DFT results

| Crystal | Space group | Case | Method | Result | lab value |
|---|---|---|---|---|---|
| Fe₄N | Pm3̄m | +1% uniaxial strain along [001] | PBEsol | spin polarization near E_F -35.75 %; maximum spin magnetic moment on a single atom 2.945 μ_B; elastic strain energy 0.909 meV per atom; uniaxial stress (tension positive) 2.356 GPa | unstrained Fe4N (γ' antiperovskite, Pm-3m): ordered moment 2.98 μB (for Fe, corner site Fe I) |
| Al₃As₂Sb | P3m1 | - | PBEsol | frequency of the lowest Γ-point optical mode (negative values denote imaginary frequencies) 50.49 cm-1 | - |
| N₂VW | P6₃/mmc | +3.6% uniaxial strain along [11-20] | PBE | atomic volume 9.7 Å3/atom | - |
| AlAs₂In₂Sb | Imm2 | - | PBEsol | D_calc 5.153 g/cm³; mean NN distance 2.553 Å; lattice parameter a 4.331 Å; unit-cell parameter b 12.87 Å; c 6.106 Å; average nearest-neighbor distance at the 4-coordinate Al site 2.559 Å | - |